Formula	Case	Functional	Remark	Result
Zr₂Al₂O₇ (amorphous)	reaction Al-O + H2O → Al-OH + H-O of one molecule with one Al-O bond, single site picked for low TS energy, d(Al–O) = 1.81 Å, attacked Al coordination 5 O, leaving O coordination 1 Al + 2 Zr, angles to the bond at that O = 101°, 125°	rev-vdW-DF2 on r²SCAN+rVV10 geometries	not checked against measurements; a learned potential made the glass; other bonds change too; the search is unsure in glasses with a metal	pre-reaction complex (PRC) formation energy from the free gas molecule and the empty glass host 0.22 eV
β-phase Si₃N₄(0001) with surface group densities of 6.0 nm⁻² (NH₂) and 6.0 nm⁻² (NH)	reaction N-SiH(NMe2)2* + H → N-SiH(NMe2)* + HNMe2 (ligand's removal by a hydrogen atom; following N-H* + SiH(NMe2)3 → N-SiH(NMe2)2* + HNMe2; the grafted Si is bonded to one NH of the surface), periodic surface cell, 1.50 nm²	r²SCAN+rVV10	not checked against measurements	adsorption energy before reaction (negative if bound) -0.24 eV; energy change on going from the separated reactants to the separated products 0.03 eV
charge-compensated Ba-doped HfO₂, space group Pbcn (No. 60), 6.25% cation-site doping, 3.12% of O sites vacant	zero pressure, one Hf₃₀Ba₂O₆₂ SQS	HSE06 on r²SCAN+rVV10 geometries	not checked against measurements	highest occupied energy level vs. that of the polar Pca2_1 polymorph, aligned on the anions -0.15 eV; ΔE_C relative to the polar Pca21 phase (aligned at the anions) 0.26 eV
second intermediate in the aqueous cleavage of the Si-N bond of Si(NH2)2F-NHSiH3 (a cluster model of silicon nitride) by F⁻ with NH4⁺	3 further explicit waters, etchant at 1 mol/L, its parts already together, associative path; at this point: adduct	ωB97M-V/SMD//B3LYP-D4	-	Wiberg bond index (WBI) for the Si-N bond to the departing group 0.52; q_IAO(central Si) 1.84 e; leaving-nitrogen IAO charge -0.97 e
N on O's site in free-standing monolayer BiOCl	-	DFT-HSE06	such sites, shapes and spins missed their lab check	total spin moment, charge state +2 1 Bohr magnetons; shortest N–O interatomic distance at charge +2 1.31 Å; Bader charge on N (q = +2) -0.46 e; total spin moment, charge state +1 0.0 Bohr magnetons; shortest N–O interatomic distance at charge +1 1.45 Å; Bader charge on N (q = +1) -0.86 e
Nb(110) with 0.8×10¹⁴ Br/cm² on its terrace	etch step *NbBr4 + *Br → NbBr5(g) (the Nb is an adatom, and takes Br from the terrace), 1.23 nm^2 surface supercell	r²SCAN+rVV10	not checked against measurements	ΔE_rxn (to separated products) 8.61 eV
step SiH₄* + Cl* → SiH₃* + HCl* on Mo(110) with a preadsorbed Cl coverage of 8.9 nm⁻²	cell cross-section 1.12 nm^2	RPBE//rev-vdW-DF2	the layer rearranges into a higher form than its reference, and a lower one may exist; a lower path, on which other bonds change too, may exist; only an estimate, as no saddle converged	reverse E_a relative to isolated adsorbed products 1.72 eV
isolated Al atom on substrate-free 1T-PtS₂ single layer with a cross-layer S vacancy pair on nearest-neighbour top and bottom sites	-	HSE06+rVV10 on r²SCAN+rVV10 geometries	the same calculation in r2SCAN+rVV10 missed its lab check; the empty opening is metastable	E_TS − E_free atom for penetration through the sheet -4.13 eV; transition-state energy for passing through the sheet, relative to an adatom on the pristine sheet -2.46 eV